Computed values

the reaction cyclo[CCHCH(O)CHCHCH]* + O* → cyclo[CCCH(O)CHCHCH]* + OH* on Ru(10-15) was studied in rev-vdW-DF2 (remark: not checked against measurements), where its reaction energy with each species adsorbed separately equals -0.06 eV.
the elementary step CN* -> C* + N* on the W(110) surface was studied in RPBE//rev-vdW-DF2 (remark: not checked against measurements), where its reaction energy with each species adsorbed separately equals -0.54 eV.
H loss from SiHCl* to give SiCl* and H* on Si-terminated C49-TiSi<sub>2</sub>(021) (a axis shortest, b axis longest) was studied in rev-vdW-DF2 (remark: not checked against measurements), where its reaction energy with each species adsorbed separately equals -0.48 eV.
*SiHOC(CF<sub>3</sub>)(CHC(CF<sub>3</sub>)(O)) dissociation to *hfac + *SiH on Ir(211) (hfac: hexafluoroacetylacetonate) was studied in r2SCAN+rVV10//rev-vdW-DF2 (remark: not checked against measurements), where its reaction energy with each species adsorbed separately equals -0.52 eV.
Within RPBE//rev-vdW-DF2, the reaction Al(MeCp)(CH3)2* → Al(MeCp)(CH3)* + CH3* on Al/Sc-terminated Al3Sc(111) (remark: this method puts whole depositions too far uphill) is found to have a reaction energy with each species adsorbed separately of -0.01 eV.
Within RPBE//rev-vdW-DF2, the surface step CH<sub>3</sub>CC* + O* → CH<sub>2</sub>CC* + OH* on the (111) face of nickel (remark: not checked against measurements) is found to have a reaction energy with each species adsorbed separately of 0.56 eV.
Within rev-vdW-DF2, scission of TiF<sub>4</sub>* into TiF<sub>3</sub>* and F* on γ-TiAl(110) terminated by Al (remark: this method puts whole depositions too far uphill) is found to have a reaction energy with each species adsorbed separately of 0.86 eV.
Within r2SCAN on r2SCAN+rVV10 geometries, the reaction Ge-O + H2 → Ge-H + H-O of one molecule with one Ge-O bond in GeO<sub>2</sub> (amorphous) (for one 1.77 Å Ge–O bond chosen for its low-energy transition state, attacked Ge coordinated by 4 O, leaving O by 2 Ge, Ge–O–Ge angle 116°) (remark: the same calculation in r2SCAN+rVV10 missed its lab check on reaction energies; a learned potential made the glass; reducing the cations instead may be far more favourable) is found to have a ΔE<sub>r</sub> with respect to the isolated gas molecule and the empty glass host (exothermic if < 0) of -0.07 eV.
Within RPBE//rev-vdW-DF2, O<sub>2</sub>(ads) → 2 O(ads) on mixed-terminated (Al/Rh) RhAl(110) (remark: not checked against measurements) is found to have a reaction energy with each species adsorbed separately of -4.28 eV.
the formation of CH<sub>2</sub>NH<sub>2</sub>* and H* from CH<sub>3</sub>NH<sub>2</sub>* on the Mo/N-terminated β-Mo<sub>2</sub>N(001) slab was studied in rev-vdW-DF2 (remark: not checked against measurements; the program warned about an electronic state), where its reaction energy with each species adsorbed separately equals -0.09 eV.
Within rev-vdW-DF2, the reaction CH3C(CH2)NC(CH3)N* → CH3C(CH)NC(CH3)N* + H* on Al/Ni-terminated NiAl(110) (remark: not checked against measurements) is found to have a reaction energy with each species adsorbed separately of -0.01 eV.
Within rev-vdW-DF2//r2SCAN+rVV10, the etch step *NbOCl + *Cl → NbOCl2(g) (the Nb is an adatom, and takes Cl from the terrace) on Nb(110) + 0.8 Cl nm⁻² (terrace) (periodic surface cell, 1.23 nm² in area) (remark: not checked against measurements) is found to have a surface reaction energy before product desorption of 0.27 eV.
Within r2SCAN+rVV10//rev-vdW-DF2, the reaction Ti(CH3C(CH2)CH3)CpCl2* → TiCpCl2* + CH3C(CH2)CH3* on Al-terminated Al3Ti(110) (remark: this method puts whole depositions too far uphill; may include the slab's own magnetism) is found to have a reaction energy with each species adsorbed separately of -1.14 eV.
SiCl<sub>2</sub>I* → SiCl<sub>2</sub>* + I* on the Si-terminated CoSi<sub>2</sub>(111) surface was studied in r2SCAN+rVV10//rev-vdW-DF2 (remark: not checked against measurements), where its reaction energy with each species adsorbed separately equals -0.57 eV.
Within rev-vdW-DF2, the reaction AlClF* → AlF* + Cl* on Al/Co-terminated CoAl(110) (remark: this method puts whole depositions too far uphill) is found to have a reaction energy with each species adsorbed separately of -0.31 eV.
The reaction N-H* + Mo(NtBu)2(NMe2)2 → N-Mo(NtBu)(NHtBu)(NMe2)2* (Mo(NtBu)2(NMe2)2 = bis(tert-butylimido)bis(dimethylamido)molybdenum) on amorphous Si<sub>3</sub>N<sub>4</sub> with 4.3 NH<sub>2</sub> and 4.3 NH per 100 Å² of surface (2.33 nm² of surface per supercell) was studied in HSE06-D3(BJ)//r2SCAN+rVV10 (remark: not checked against measurements; its edge-sharing tetrahedra may be unusually reactive; one patch of a glass that a learned potential made; the slab has a lower form), where its reaction energy from the separated reactants to the adsorbed products equals -0.74 eV.
Within RPBE//rev-vdW-DF2, the reaction cyclo[CH(SiI3)CHCHCHCH]* → (Cp)* + SiI3* on Si-terminated TaSi2(10-12) (remark: not checked against measurements) is found to have a reaction energy with each species adsorbed separately of -0.50 eV.
Within ωB97M-V//r2SCAN+rVV10, the reaction O-H* + HfCp(NMe2)3 → O-Hf(C5H5)(NMe2)2* + HNMe2 (HfCp(NMe2)3 = (cyclopentadienyl)tris(dimethylamido)hafnium) at a full inhibitor layer of butylphosphonic acid (bound by BuPO3H2 + OH* → PC4H10O3* + H2O; 3.3 per nm²), less one molecule per cell, on amorphous HfO2 with 6.7 OH per nm² (1.19 nm² cell) (remark: not checked against measurements; one patch of a glass that a learned potential made) is found to have a reaction energy from the separated reactants to the adsorbed products of -1.48 eV and a reaction energy to the fully separated products, referenced to the separated reactants of -1.51 eV.
Within r2SCAN+rVV10//rev-vdW-DF2, Al(C<sub>2</sub>H<sub>5</sub>)<sub>2</sub>* dissociation into Al(C<sub>2</sub>H<sub>5</sub>)* and C<sub>2</sub>H<sub>5</sub>* on the Al-terminated θ-CuAl<sub>2</sub>(001) surface (remark: this method puts whole depositions too far uphill) is found to have a reaction energy with each species adsorbed separately of -0.10 eV.
The reaction O-H* + O-Ru(EtCp)* → (O)2Ru* + EtCpH (later ligand exchange; following O-H* + Ru(EtCp)(dmpd) → O-Ru(EtCp)* + Hdmpd; the grafted Ru is bonded to one O and one OH of the surface; dmpd = 2,4-dimethylpentadienyl) on non-crystalline SiO<sub>2</sub> with 4.1 surface OH per nm² (slab model with a 1.45 nm² lateral cell) was studied in rev-vdW-DF2//r2SCAN+rVV10 (remark: not checked against measurements; one patch of a glass that a learned potential made), where its ΔE<sub>rxn</sub> (separated products, best site found) equals 4.40 eV.
the reaction SiCl* → Cl* + Si* on Ru/Si-terminated CsCl-type RuSi(110) was studied in RPBE//rev-vdW-DF2 (remark: not checked against measurements), where its reaction energy with each species adsorbed separately equals 1.00 eV.
Within optB88-vdW//rev-vdW-DF2, the CH<sub>3</sub>CH<sub>2</sub>NHCH<sub>3</sub>* → CH<sub>3</sub>CHNHCH<sub>3</sub>* + H* step on the Ni-terminated δ-Ni<sub>2</sub>Si(100) slab (axes b < a < c) (remark: not checked against measurements) is found to have a reaction energy with each species adsorbed separately of 0.52 eV.
Within RPBE//rev-vdW-DF2, Mo(110): cyclo[CCCCHCH(O)CH]* → cyclo[CCCCCH(O)CH]* + H* (remark: not checked against measurements) is found to have a reaction energy with each species adsorbed separately of -0.11 eV.
The reaction Si-H + H2S → Si-SH + H2 of one molecule with one Si-H bond in hydrogenated amorphous silicon carbonitride (SiCN:H) with 39% H (modelled as Si36N22C28H54) (at one 1.5 Å bond picked for a low product, with the attacked Si bonded to 1 H, 1 N and 2 C, and the leaving H to 1 Si) was studied in r2SCAN+rVV10 (remark: this method missed its lab check on reaction energies; the glass is a bond-switching model), where its reaction energy ΔE (from the isolated molecule and bare glass, byproduct released as gas, negative if favorable) equals -0.83 eV.
Within rev-vdW-DF2, the reaction C2H4* → CH2CH* + H* on Rh(111) precovered with 4.0 CH per nm² (1.01 nm² cell) (remark: not checked against measurements) is found to have a reaction energy with each species adsorbed separately of -0.11 eV.
Within r2SCAN+rVV10//rev-vdW-DF2, SiClI<sub>3</sub>(a) → SiClI<sub>2</sub>(a) + I(a) on NiSi(111)-Ni/Si (remark: not checked against measurements) is found to have a reaction energy with each species adsorbed separately of -2.00 eV.
Within optB88-vdW//r2SCAN+rVV10, the reaction ZrCl4 → ZrCl3* + Cl* on TiN (100), bare (1.16 nm² of surface per supercell) (remark: not checked against measurements) is found to have a reaction energy from the separated reactants to the adsorbed products of -2.21 eV.
Within RPBE//r2SCAN+rVV10, the reaction AlEt3 → AlEt2* + Et* (AlEt3 = triethylaluminium) on bare copper(111) (0.88 nm² of surface per supercell) (remark: not checked against measurements) is found to have a reaction energy from the separated reactants to the adsorbed products of 0.66 eV.
Within optB88-vdW//rev-vdW-DF2, the reaction OH* → H* + O* on Co/Si-terminated CoSi(100) precovered with 15.4 Si per nm² (slab area 1.17 × 10⁻¹⁴ cm² per cell) (remark: not checked against measurements; the surface itself rearranges; the layer rearranges into a higher form than its reference, and a lower one may exist) is found to have a reaction energy with each species adsorbed separately of -0.63 eV.
the reaction TaHCl4* → TaCl4* + H* on Al-terminated Al3Ta(110) was studied in rev-vdW-DF2 (remark: this method puts whole depositions too far uphill; the program warned about an electronic state), where its reaction energy with each species adsorbed separately equals -0.09 eV.
Within RPBE//rev-vdW-DF2, the reaction Ir(cod)* → Ir(cyclo[CCH2CH2CHCHCH2CH2CH])* + H* on Si-terminated IrSi(011) (axes b < a < c) (cod: 1,5-cyclooctadiene) (remark: this method puts whole depositions too far uphill) is found to have a reaction energy with each species adsorbed separately of 0.52 eV.
CNH<sub>2</sub>* dissociation to CNH* + H* over Si-terminated TiSi(210) (lattice constants b < c < a) was studied in r2SCAN+rVV10//rev-vdW-DF2 (remark: not checked against measurements), where its reaction energy with each species adsorbed separately equals 0.37 eV.